{"formula": "Pb4SSe2Te", "sg": "R3m", "xc": "PBEsol", "volume [Å³/atom]": 28.9}
{"formula": "monoclinic Li₃Cr₂MoO₆", "sg": "C2/m", "xc": "PET-OMat-S (machine-learned potential)", "volume [Å³/atom]": 9.8}
{"formula": "rhombohedral ordered In₀.₈Ga₀.₂P₀.₆Sb₀.₄", "sg": "R3m", "xc": "PET-OMAD-S (machine-learned potential)", "bulk modulus [GPa]": 53}
{"formula": "trigonal MgZn₅S₄Se₂", "sg": "P3m1", "xc": "r2SCAN+D3(BJ)-ATM", "remark": "doubtful: it includes the strain energy of another functional's geometry", "formation energy [eV/atom]": -1.04}
{"formula": "hexagonal SrAuSb", "sg": "P6̄m2", "case": "+1.6% [112̄0] uniaxial strain, lateral dimensions fixed", "xc": "MACE-MPA-0 (machine-learned potential)", "remark": "without LO-TO splitting", "highest zone-center phonon [cm-1]": 136}
{"formula": "tetragonal Ti₅Pt₃", "sg": "P4/mmm", "xc": "vdW-DF2", "formation energy [eV/atom]": -0.70}
{"formula": "orthorhombic HfCu", "sg": "Pmma", "xc": "HSE03+SOC", "density of states within about 0.2 eV of the Fermi level [states/eV per atom]": 1.135, "mean Fermi velocity [10⁵ m/s]": 2.272}
{"formula": "Mn2Co3Al", "sg": "Cmmm", "case": "+0.75% biaxial strain in the (100) plane", "xc": "r2SCAN", "lowest optical phonon at the zone centre (negative if imaginary) [cm⁻¹]": 153.6}
{"formula": "MoCl3", "sg": "R-3c", "xc": "PBE0", "remark": "not the ground state; without LO-TO splitting", "highest zone-center phonon [cm-1]": 335}
{"formula": "tetragonal Ti₈Si₅C", "sg": "I4̄", "xc": "PBEsol", "lowest optical phonon at the zone centre (negative if imaginary) [cm⁻¹]": 106.0}
{"formula": "rhombohedral In₂LuAlSe₆", "sg": "R3", "xc": "MACE-MPA-0+D3(BJ) (machine-learned potential)", "shear modulus (Hill average) [GPa]": 21.24, "Young's modulus (Hill average) [GPa]": 57.34, "elastic constant C11 [GPa]": 94.54, "elastic constant C12 [GPa]": 51.89, "elastic constant C13 [GPa]": 47.56, "elastic constant C33 [GPa]": 90.00}
{"formula": "tetragonal Mg₆NiPtPd₄", "sg": "I4/mmm", "xc": "MACE-MPA-0 (machine-learned potential)", "remark": "doubtful: it relaxed to a cell whose proportions differ from the given one's by over 8%", "volume [Å³/atom]": 15.7}
{"formula": "CaHfIrAl", "sg": "F-43m", "xc": "r2SCAN", "volume [Å³/atom]": 17.8}
{"formula": "orthorhombic BaAl₂Se₂Te₂", "sg": "Cccm", "xc": "PET-OMAD-S (machine-learned potential)", "bulk modulus [GPa]": 24}
{"formula": "MgZrN2", "sg": "R-3m", "case": "at 5 GPa", "xc": "sX-LDA", "calculated smallest direct gap [eV]": 2.862}
{"formula": "orthorhombic CuAl", "sg": "Pmmn", "case": "cell parameters taken from AgAl", "xc": "LDA", "density of states within about 0.4 eV of the Fermi level [states/eV per atom]": 0.342}
{"formula": "CsLiCdSe2", "sg": "I-4m2", "xc": "LAK", "volume [Å³/atom]": 29.8}
{"formula": "Mg3Mn3Se4Te2", "sg": "P3m1", "case": "+2% biaxial strain in the (0001) plane", "xc": "HSE06", "remark": "not the ground state", "lattice constant a [Å]": 4.402, "lattice constant c [Å]": 20.85, "density [g/cm³]": 3.837, "mean distance to the nearest neighbour [Å]": 2.612, "shortest distance from Se to its first shell of neighbours [Å]": 2.561, "longest distance from Se to its first shell of neighbours [Å]": 2.646}
{"formula": "trigonal TaMoCN", "sg": "P3̄m1", "xc": "rSCAN", "volume [Å³/atom]": 10.7}
{"formula": "orthorhombic Re₃Ag", "sg": "Cmmm", "xc": "r2SCAN", "volume [Å³/atom]": 15.5}
{"formula": "orthorhombic Pb₂Si₅C", "sg": "Cmm2", "case": "cell parameters taken from Sn₂Si₅C", "xc": "HSE06", "calculated band gap [eV]": 0.00}
{"formula": "trigonal calcium chloride", "sg": "P3̄m1", "xc": "r2SCAN+D3(BJ)", "density [g/cm³]": 2.231, "mean distance to the nearest neighbour [Å]": 2.742, "lattice constant a [Å]": 4.079, "mean distance from the Ca site to its 6 nearest neighbours [Å]": 2.742, "experimental value": "CaCl2 (hydrophilite, Pnnm): density = 2.15 g/cm³"}
{"formula": "NaKAuAs", "sg": "Ama2", "xc": "HSEsol+SOC", "volume [Å³/atom]": 25.7}
{"formula": "PbHgSeTe", "sg": "Cm", "xc": "r2SCAN", "shear modulus (Hill average) [GPa]": 8.93, "Young's modulus (Hill average) [GPa]": 24.57, "highest zone-centre vibration of the computed cell [cm⁻¹]": 184.6, "Poisson's ratio (Hill average)": 0.376, "longitudinal speed of sound in a polycrystal [km/s]": 2.421, "transverse speed of sound in a polycrystal [km/s]": 1.080}